{"formula": "GaAl4As5", "sg": "I-4m2", "xc": "vdW-DF", "remark": "doubtful", "mean electron mass [electron masses]": 0.19}
{"formula": "AlN", "sg": "F-43m", "case": "+1.5% shear strain between [110] and [001]", "xc": "PBEsol", "remark": "doubtful", "mean electron mass [electron masses]": 0.37}
{"formula": "C10H12O8", "sg": "P-1", "case": "external pressure of 4 GPa", "xc": "r2SCAN+D3(BJ)", "mean electron mass [electron masses]": 3.77}
{"formula": "Sn2ZnO2Cl2", "sg": "C2/m", "xc": "TASK", "mean electron mass [electron masses]": 0.48}
{"formula": "Sn3As4", "sg": "P-43m", "case": "external pressure of 2 GPa", "xc": "PBEsol", "mean electron mass [electron masses]": 0.24}
{"formula": "ZrPt2S6", "sg": "C2/m", "xc": "vdW-DF-cx", "mean electron mass [electron masses]": 0.98}
{"formula": "C5FeO5", "sg": "C2/c", "case": "+1% biaxial strain in the (001) plane", "xc": "HISS", "mean electron mass [electron masses]": 3.35}
{"formula": "Bi4P2Se3", "sg": "P-3m1", "xc": "LDA", "mean electron mass [electron masses]": 0.11}
{"formula": "FeC4N6", "sg": "P42/mnm", "xc": "LDA", "mean electron mass [electron masses]": 1.34}
{"formula": "sulfur(VI) oxide (SO3)", "sg": "P-421c", "case": "external pressure of 3 GPa", "xc": "rev-vdW-DF2", "mean electron mass [electron masses]": 0.75}
{"formula": "ordered Zr0.75Ti0.25O2", "sg": "I-42m", "case": "biaxially strained by +1.6% in the (001) plane, cell otherwise fixed", "xc": "mBJ", "remark": "doubtful", "mean electron mass [electron masses]": 3.04}
{"formula": "indium monobromide (InBr)", "sg": "Pm-3m", "xc": "GLLB-SC", "mean electron mass [electron masses]": 0.21}
{"formula": "C6H8N2O2", "sg": "P21/c", "case": "biaxially strained by +2.4% in the (001) plane, cell otherwise fixed", "xc": "rVV10", "remark": "doubtful: the cell may not be fully relaxed", "mean electron mass [electron masses]": 2.46}
{"formula": "RhC6N6H3", "sg": "P-31m", "case": "-2.4% biaxial strain in the (0001) plane", "xc": "GLLB-SC", "remark": "doubtful: the result may have an error that comes from the set-up or the analysis", "mean electron mass [electron masses]": 1.85}
{"formula": "Ca2MnS3", "sg": "P-3m1", "xc": "LDA+U", "remark": "not the ground state", "mean electron mass [electron masses]": 0.40}
{"formula": "Pb5S2SeTe2", "sg": "I4mm", "case": "+1.6% biaxial strain in the (110) plane", "xc": "PBEsol", "mean electron mass [electron masses]": 0.74}
{"formula": "β-tungstia", "sg": "Pbcn", "case": "external pressure of 4 GPa", "xc": "PBEsol", "remark": "doubtful: the result may have an error that comes from the set-up or the analysis", "mean electron mass [electron masses]": 0.36, "experiment": "WO3 (P21/c) at ambient pressure: electron mass 0.9 m_e (298 K, approximate value)"}
{"formula": "BaSrSbCl", "sg": "R3m", "xc": "TASK", "mean electron mass [electron masses]": 0.47}
{"formula": "La2TaNbO8", "sg": "P2", "case": "+0.75% shear strain between [100] and [010]", "xc": "PBEsol", "mean electron mass [electron masses]": 2.31}
{"formula": "HfGeN2O", "sg": "Cc", "xc": "mBJ", "remark": "doubtful", "mean electron mass [electron masses]": 2.23}
{"formula": "InAsSSe2", "sg": "P3m1", "xc": "MN15-L", "mean electron mass [electron masses]": 0.22}
{"formula": "InAlPAs", "sg": "P3m1", "case": "+3% strain along [1-100], no Poisson relaxation", "xc": "HSE06", "mean electron mass [electron masses]": 0.14}
{"formula": "SrTiP2O8", "sg": "P-3m1", "xc": "HSE06", "mean electron mass [electron masses]": 1.14}
{"formula": "YGaH4F2", "sg": "I4/mmm", "xc": "PBEsol", "remark": "doubtful", "mean electron mass [electron masses]": 0.89}
{"formula": "Lu3NbO7", "sg": "Pnma", "xc": "r2SCAN", "remark": "doubtful", "mean electron mass [electron masses]": 2.49}
{"formula": "H2TeAsF5", "sg": "P21", "xc": "mBEEF", "mean electron mass [electron masses]": 1.08}
{"formula": "Ca2Ti2SnO8", "sg": "C2/m", "xc": "HSE06", "remark": "doubtful", "mean electron mass [electron masses]": 1.96}
{"formula": "SrZrSbAsO8", "sg": "Cm", "xc": "HSE06", "mean electron mass [electron masses]": 0.61}
{"formula": "Al2GeS", "sg": "I-42d", "case": "external pressure of 4 GPa", "xc": "r2SCAN", "mean electron mass [electron masses]": 0.30}
{"formula": "Cd4HgS4Te", "sg": "Cm", "xc": "r2SCAN", "mean electron mass [electron masses]": 0.10}
{"formula": "m-lanthanum orthoniobate", "case": "sheared by +0.75% between the [100] and [010] axes", "xc": "HSE06", "mean electron mass [electron masses]": 1.13}
{"formula": "N-diniobium pentoxide", "case": "under biaxial strain of -2.4% in the (001) plane", "xc": "r2SCAN", "remark": "doubtful: the cell isn't fully relaxed", "mean electron mass [electron masses]": 0.80, "experiment": "Nb2O5 (α): electron mass 4 m_e (oxygen-deficient, n-type, Seebeck effect)"}